{"compound": "rutile SnO2", "system": "complex of substitutional F on the O site and the O vacancy (F_O–V_O)", "method": "PBE0", "binding energy (positive if they attract) (F_O(+1) + v_O(+2) → F_O–v_O(+3)) [eV]": -0.55, "binding energy (positive if they attract) (F_O(+1) + v_O(0) → F_O–v_O(+1)) [eV]": 0.37}